Computed values

1. NbCr6Mo [P4/mmm], +3.38% shear strain between [100] and [001]: r²SCAN average nearest-neighbor distance 2.496 Å, minimum first-shell coordination distance d$_{min}$ of Mo 2.500 Å, first-shell Mo bond distance (max.) 2.559 Å
2. Nb$_{5}$B$_{6}$ [Cmmm], -2.4% biaxial strain in the (100) plane, other dimensions held: PET-OMAD-S (machine-learned potential) energy difference ΔE with respect to the unstrained lattice 23.51 meV/atom, average in-plane normal stress (+ tensile, − compressive) -15.78 GPa